Formula & Symmetry & Case & Theory & Result \\
\hline
InAlSbBi (11$\bar{2}$0) & #160 & 9.2 Å thick film & PBE & ⟨d$_{NN}$⟩ 2.751 Å; film thickness t from the outermost nuclear positions 7.662 Å; minimum nearest-neighbour distance 2.673 Å \\
corundum-type Ti$_{2}$O$_{3}$ (0001) & #167 & 4.6 Å thick film & PBEsol & ⟨d$_{NN}$⟩ 1.870 Å; film thickness t from the outermost nuclear positions 2.743 Å; minimum nearest-neighbour distance 1.835 Å \\
SrCaTi2O6 & I-42m & (100) surface, 8.1 Å film & PBEsol & ⟨d$_{NN}$⟩ 1.979 Å; film thickness t from the outermost nuclear positions 7.310 Å; minimum nearest-neighbour distance 1.757 Å \\
cubic InN (110) & - & 7.1 Å thick film & PBE & ⟨d$_{NN}$⟩ 2.130 Å; film thickness t from the outermost nuclear positions 5.461 Å; minimum nearest-neighbour distance 2.088 Å \\
Al$_{3}$GaN$_{4}$ (010) & #8 & 7.8 Å thick film & PBEsol & ⟨d$_{NN}$⟩ 1.850 Å; film thickness t from the outermost nuclear positions 6.355 Å; minimum nearest-neighbour distance 1.789 Å \\
BiSnSbTe$_{4}$ & #160 & 2D form, 1L & rev-vdW-DF2 & ⟨d$_{NN}$⟩ 3.092 Å; thickness t measured between outermost atomic centres 11.25 Å; a 4.373 Å \\
MnP-type ZrTe (010) & - & 9.3 Å thick film & PBEsol & ⟨d$_{NN}$⟩ 2.811 Å; film thickness t from the outermost nuclear positions 7.957 Å; minimum nearest-neighbour distance 2.753 Å \\
Al$_{3}$In (0001) & #194 & 7.7 Å thick film & PBE & ⟨d$_{NN}$⟩ 2.905 Å; film thickness t from the outermost nuclear positions 5.509 Å; minimum nearest-neighbour distance 2.864 Å \\